DFT results

monoclinic Zn3HgSe2Te2 [Cm, monoclinic]; PET-OMAD-S (machine-learned potential); volume: 27 Å³ per atom
tetragonal IrRh2Ni2Al5 [P4/mmm, tetragonal]; PET-OMat-S (machine-learned potential); volume: 13 Å³ per atom
MnFe2Al3 [P4/mmm]; PET-OMat-S (machine-learned potential); volume: 12 Å³ per atom
hexagonal HfCu2Al [P63/mmc, hexagonal]; DFT-PBEsol; volume: 15 Å³ per atom
rhombohedral Nb6Ni7 [R-3m, rhombohedral]; DFT-PBEsol; volume: 13 Å³ per atom
tetragonal Be2GeSiAs4 [I-4, tetragonal]; OFR2; volume: 19 Å³ per atom
K2AuAgO4 [Amm2]; DFT (r2SCAN); volume: 19 Å³ per atom
monoclinic Sc6As4SeS [C2, monoclinic]; DFT-PBEsol; volume: 19 Å³ per atom
cubic CaLaCuGa [F-43m, cubic]; DFT (r2SCAN); volume: 25 Å³ per atom
trigonal Ba6NiCu [P-31c, trigonal]; SevenNet-l3i5 (machine-learned potential); volume: 52 Å³ per atom
orthorhombic Mg2Y2Cu [Ibam, orthorhombic]; SevenNet-0 (machine-learned potential); volume: 25 Å³ per atom
rhombohedral Pd3Au3Ag3In5Sn [R3, rhombohedral]; DFT (r2SCAN); volume: 20 Å³ per atom
hexagonal Ta4SnC2As [P-6m2, hexagonal]; PET-MAD-S 1.6 (machine-learned potential); volume: 15 Å³ per atom
tetragonal Sc2PN [P4/mmm, tetragonal]; PET-OMat-S (machine-learned potential); volume: 15 Å³ per atom
triclinic Ag3AuO6 [P1, triclinic]; hybrid DFT (HSE06); volume: 13 Å³ per atom
Ti3Se4STe [Cm]; BEEF-vdW; volume: 24 Å³ per atom